MoBr4 + H2O → MoH(OH)Br4 (gas phase, oxidative addition); ωB97X-D3(BJ); Hirshfeld atomic charge on molybdenum in reactant 1 0.49 e; second reactant's reacting O–H bond length 0.96 Å; Mayer bond index for the O-H bond that reacts in the second reactant 1.00; net atomic charge of O in the second reactant from Hirshfeld analysis -0.33 e